DFT results

## Ge2Ni2PdW [P4mm]
DFT (r2SCAN) results
lattice constant a: 3.614 Å
lattice constant c: 6.228 Å
density: 11.29 g/cm³
mean distance to the nearest neighbour: 2.421 Å
shortest distance from Ni to its first shell of neighbours: 2.372 Å
longest distance from Ni to its first shell of neighbours: 2.868 Å

## VSiSe [P4/nmm]
rev-vdW-DF2 results
formation energy: -0.48 eV/atom

## TeZr [P-6m2]
r2SCAN+D3(BJ)-ATM results
density of states within about 0.2 eV of the Fermi level: 0.139 states/eV per atom

## Mg8RhU2 [P4/mmm]
hybrid DFT (HSE06) results
theoretical band gap: 0.00 eV

## Hg2S2SeZn [C2]
hybrid DFT (HSE06) results
theoretical band gap: 1.80 eV

## HfN8Sn5 [R-3m]
DFT (r2SCAN) results
theoretical smallest direct gap: 1.158 eV

## Cs2F6Re [P-3m1], biaxially strained by +1.5% in the (0001) plane
B3LYP results
magnetic moment: 0.33 μB/atom

## Ag2CdGeSSe3 [Amm2]
hybrid DFT (HSE06) results
volume: 25.7 Å³/atom

## BFe2Ni [I-4]
PBEsol+DMFT results
largest lasting moment of a d shell in the paramagnet: 1.611 μB
largest instantaneous moment of a d shell: 2.284 μB
mass enhancement of the quasiparticles: 2.917

## NbVSe4 [Pm]
DFT (r2SCAN) results
remark: doubtful: it includes the strain energy of another functional's geometry
formation energy: -0.92 eV/atom

## Mo2S2SeTe5W2 [Cm], biaxially strained by +3% in the (001) plane
r2SCAN+D3(BJ) results
remark: doubtful
electron effective mass: 0.55 m_e

## Br2Cl2I2Rb2Te [C2/m], ε = -4.5% along [010], all other strain components zero
TASK results
theoretical band gap: 2.47 eV

## La3O7V2 [I4/mmm]
DFT-PBEsol results
remark: not the ground state; doubtful
volume: 12.3 Å³/atom

## LiS8 [Cm]
DFT-PBEsol results
theoretical band gap: 0.00 eV

## Cl3Cs2Tl [Immm]
hybrid DFT (HSE06) results
theoretical band gap: 5.03 eV

## AlAs2Ti5Zr [Amm2]
DFT-PBEsol results
density of states within about 0.2 eV of the Fermi level: 0.450 states/eV per atom

## Ga4Se3Te [P63mc], ε = +1.5% along [1-100], all other strain components zero
r2SCAN+D4 results
hole mass (harmonic mean over directions): 0.222 m_e

## C2Mg [P42/mnm], biaxially strained by +0.75% in the (110) plane
hybrid DFT (HSE06) results
remark: doubtful
hole mass (harmonic mean over directions): 1.329 m_e

## BiAsS3 [R3m], on the lattice of BiAsSe3
rVV10 results
theoretical smallest direct gap: 0.521 eV

## I2Sr2Te [R-3m]
HSE06+D3 results
elastic constant C33: 14.07 GPa
elastic constant C44: 4.07 GPa
Poisson's ratio (Hill average): 0.266

## Cr3Fe2O12 [P21/c]
r2SCAN+rVV10 results
remark: not the ground state
largest spin moment on one atom: 3.961 μB

## C8H8I4 [P21/c], uniaxial [010] strain of +2%
HSE06+D3(BJ) results
theoretical smallest direct gap: 3.583 eV
hole mass (harmonic mean over directions): 1.257 m_e

## CoO6Sr2U [Fm-3m]
PBEsol+U results
volume: 13.7 Å³/atom

## CoIr2Y2 [Immm], under 10 GPa
BLYP results
magnetic moment: 0.19 μB/atom